Calculated properties

1. non-crystalline HfO2 with 6.7 surface OH groups per square nanometer, reaction FC6H4NH2 → FC6H4NH2* (which only swaps a proton with the surface), A = 1.19 nm² per cell: optB88-vdW//r2SCAN+rVV10 (remark: not checked against measurements; one patch of a glass that a learned potential made; other bonds change too; the step only swaps a proton, and leaves the molecule whole) ΔE_rxn (separated reactants → adsorbed products) -1.41 eV
2. the gas-phase dissociation PH(OH) → P(OH) + H: r2SCAN-D4//ωB97X-D3(BJ) (remark: not checked against measurements) bond dissociation energy at 0 K 3.06 eV
3. Si52N56H16 model of Si-rich a-SiN:H with 13% hydrogen content, reaction Si-N + H2 → Si-H + H-N of one molecule with one Si-N bond, at one 1.79 Å bond picked for a low product, with the attacked Si bonded to 3 N and 1 Si, and the leaving N to 3 Si at angles of 111° and 128° to the bond: PBE0-D3(BJ) on r2SCAN+rVV10 geometries (remark: not checked against measurements; the glass is a bond-switching model) ΔE(free molecule + empty glass → pre-reaction complex) 0.08 eV
4. diffusion of the Al vacancy along the Σ3 (112)[1-10] symmetric tilt grain boundary in L12 Al3Sc: DFT (r2SCAN) (remark: not checked against measurements) diffusion barrier along [1-10] 1.06 eV, diffusion barrier along [11-1] 0.86 eV, lowest-direction migration energy relative to bulk -0.19 eV, migration barrier in the easiest direction minus the bulk's, plus the segregation energy -0.56 eV
5. bixbyite In2O3, Mo replacing In, In site type: 6 × O at mean 2.19 Å, spin polarization 0 μB at q = +3 and 1 μB at q = +2: DFT (r2SCAN) configuration coordinate displacement ΔQ for the +3/+2 transition 1.61 amu^½ Å, peak atomic displacement for the +3/+2 charge-state pair 0.10 Å
6. gas-phase dissociation Ru(EtCp)Et(CO) → Ru(EtCp)(CO) + C2H5: r2SCAN-D4//ωB97X-D3(BJ) (remark: not checked against measurements) bond dissociation energy at 0 K 2.82 eV
7. Rh5 cluster on a (101)-oriented α-cristobalite SiO2 substrate with an areal density of 4.9 Si-CH3/nm², most stable isomer not lying flat on the surface: r2SCAN+rVV10 min. d(Rh–Rh), intracluster 2.37 Å, nearest-neighbor distance to a surface H atom 1.87 Å, Q_Bader of the cluster 0.07 e, cluster net spin magnetic moment from Hirshfeld analysis 5.0 μ_B, cluster–support adhesion energy, E_adh (gas-phase cluster fixed in the adsorbed geometry as reference, positive for binding) 1.80 eV
8. RuAl [#221], [011]-oriented step edge on the aluminum-terminated (100) face, vicinal (6 -1 1), 12.6 Å terraces, step height one layer, no reconstruction, stoichiometric, lowest-energy PBEsol edge termination at mid-range μ, minimum edge CN = 6 on Al: DFT (PBEsol) drop in ledge energy per repeat length on geometry optimization -137 meV, additional missing neighbours per period along the step compared with the terraces (within 3.09 Å) 6, period along the step edge 4.21 Å, ledge height 2.98 Å
9. WAlB [#63]: TASK (remark: not checked against measurements) ballistic conductance per unit area across the (001) plane 0.299 ×10¹⁵ S/m², ballistic conductance per unit area across the (100) plane 0.434 ×10¹⁵ S/m², ballistic conductance per unit area across the (010) plane 0.184 ×10¹⁵ S/m², ballistic conductance per unit area across the (110) plane 0.425 ×10¹⁵ S/m², ballistic conductance per unit area across the (101) plane 0.368 ×10¹⁵ S/m², ballistic conductance per unit area across the (011) plane 0.294 ×10¹⁵ S/m²
10. β-Si3N4(0001) with 6.0 NH2 and 6.0 NH per nm², cell's unreacted N-H bonds (16, held in place) around the step N-HfCl3* + NH3 → N-HfCl2(NH2)* + HCl (earlier: HfCl4 binds at N-H and loses Cl as HCl), 1.5 nm² cell: PBEsol Born charges (remark: not checked against measurements; rough, from few k-points) summed IR stretch intensity (before the step, E ⊥ surface) 108 km/mol
11. gas-phase EI fragmentation SiF2Br2 + e⁻ → [SiF2Br]⁺ + Br + 2e⁻: PBE0-D3(BJ)//ωB97X-D3(BJ) (remark: not checked against measurements) thermochemical onset at 0 K 12.50 eV
12. InP [#216], under uniaxial compression along [111], all other stress components relaxed: DFT (r2SCAN) (remark: on a k-mesh that may miss the band edges) theoretical band-gap energy at 0% strain in compression 1.02 eV, theoretical band-gap energy at 0.8% strain in compression 1.00 eV, theoretical band-gap energy at 2% strain in compression 0.96 eV, theoretical band-gap energy at 4% strain in compression 0.89 eV, theoretical band-gap energy at 6% strain in compression 0.80 eV, theoretical band-gap energy at 8% strain in compression 0.62 eV
13. gas-phase reaction Si(CH3)3(N(CH3)2) + Si(O)(OSiH3)3 → Si(CH3)3(N(CH2)(CH3)) + Si(OH)(OSiH3)3, second reactant: a molecular model of a non-bridging oxygen, which is an Si-O radical; surface modeled: silica: ωB97M-V//ωB97X-D3(BJ) (remark: not checked against measurements) ΔH of reaction at 298 K -130.4 kJ mol⁻¹, free enthalpy of reaction Δ_rG at 100 °C and 1 bar -131.1 kJ mol⁻¹, free enthalpy of reaction Δ_rG at 200 °C and 1 bar -132.0 kJ mol⁻¹, free enthalpy of reaction Δ_rG at 300 °C and 1 bar -133.2 kJ mol⁻¹, free enthalpy of reaction Δ_rG at 400 °C and 1 bar -134.6 kJ mol⁻¹
14. the aqueous cleavage of the Si-O bond of Si(CH3)2F-OSiH3 (a cluster model of a low-k organosilicate) by HF with H3O⁺, 3 further explicit waters, etchant at 1 mol/L, its parts already together, direct path with no adduct: PBE0-D3(BJ)/SMD//B3LYP-D4 (remark: this method missed its lab check; the change with temperature is unreliable; a lower path may exist) common logarithm of the transition-state theory (TST) rate per bond per second with 1 molar pre-associated etchant at 80 °C -2.4
15. Mo(110)-(2×1) with 0.5 ML of O in threefold hollow sites, C atom (in C5MoO5; bonded to O and Mo; one of 3 alike) of reacted Mo(CO)6 (split into C5MoO5 (on Mo and O) and CO (on Mo)), surface concentration Γ = 0.89 nm⁻²: PBEsol ΔSCF on r2SCAN+rVV10 geometries (remark: not checked against measurements; other products may be lower) C 1s core-level shift (work function of the adsorbate-free surface added) with respect to C bound to O and Mo in gaseous molybdenum hexacarbonyl -2.23 eV
16. an isolated pair of neutral Rb and Bi atoms, lowest electronic state found, spin-unrestricted: scalar-relativistic r2SCAN number of excess majority-spin electrons at a distance of 0.9 Å 0.00, number of excess majority-spin electrons at a distance of 1 Å 0.00, number of excess majority-spin electrons at a distance of 1.1 Å 0.00, number of excess majority-spin electrons at a distance of 1.2 Å 0.00, number of excess majority-spin electrons at a distance of 1.3 Å 0.00, number of excess majority-spin electrons at a distance of 1.4 Å 0.00
17. SiH4 adsorbed on the clean β-Ga2O3(010) surface, molecular adsorption, coverage 0.73 nm⁻²: RPBE-D3//r2SCAN+rVV10 (remark: not checked against measurements; partly dissociated, with a bond stretched by over 18%; the surface is metastable, as it has a lower form; at best metastable, as a reacted form is lower in r2SCAN+rVV10) adsorption energy (negative if bound) -0.95 eV
18. isolated Na⁰–Xe⁰ atom pair, energy: CM frame, scattering: classical, potential: repulsive part, state: lowest found: scalar-relativistic r2SCAN (remark: not checked against measurements) momentum transfer cross-section σ_mt at a collision energy of 100 eV 3.91 Å², momentum transfer cross-section σ_mt at a collision energy of 300 eV 2.27 Å², momentum transfer cross-section σ_mt at a collision energy of 1000 eV 1.13 Å²
19. GeSi3 [#115], I replacing Ge, ordered alloy, chemical potentials referenced to the elemental phases: r2SCAN with HSE06 band edges (remark: not checked against measurements) defect formation energy E^f for a mid-gap Fermi level 3.66 eV, most stable charge state with the Fermi level at midgap 1 e
20. aqueous reaction with reactants HF and Ge(OH)3(OSiH3) and products SiH3(OH) and GeF(OH)3, non-ionized species at 1 mol·L⁻¹ in pure water, solvent not modeled explicitly: ωB97M-V/C-PCM//B3LYP-D4 (remark: checked against only a few measurements) reaction Gibbs energy Δ_rG at 25 °C -17.2 kJ mol⁻¹
21. CHC(O)CHCO(a) → CC(O)CHCO(a) + H(a) on the Ru(10-11) facet: RPBE//rev-vdW-DF2 (remark: not checked against measurements) reaction energy at infinite separation of the adsorbed species -0.30 eV
22. Cl on O's site in a stack of monoclinic HfO2(010) between W(110) electrodes with 5.6 more O per nm², 2.1 Å from the electrode's outer plane at interface 1, at a site bonded to 2 Hf + 2 W, 9.4×10¹³ per cm²: LAK (remark: one site in one model; the defect moves or rebonds away from this site; includes another atom's leaving its site; includes a wider rearrangement of the stack; not checked against measurements) formation energy with the electron reservoir at the electrode Fermi level and Cl2 and O2 molecules as the atomic reservoirs 4.37 eV
23. a-SiCN:H with 39 at.% H (modeled as Si36N22C28H54), reaction Si-CH3 + HBr → Si-Br + CH4 of one molecule with one Si-CH3 bond, in the product state for a single 1.87 Å bond selected for its low transition-state energy, attacked Si coordinated by 1 N and 3 C, leaving C by 3 H and 1 Si at 111°, 111° and 112° to that bond: r2SCAN+rVV10 (remark: the glass is a bond-switching model) distance from the molecule-derived Br to the attacked Si site 2.28 Å
24. amorphous In-Ga-Zn oxide (In:Ga:Zn = 2:2:1), Ga atom (bonded to 5 O at 1.84 to 2.08 Å), defect-free, quenched sample 4: HSE06 on r2SCAN geometries (remark: such values missed their lab check; a learned potential made the glass) ⁷¹Ga quadrupole coupling C_Q (eQV_zz/h) -13.4 MHz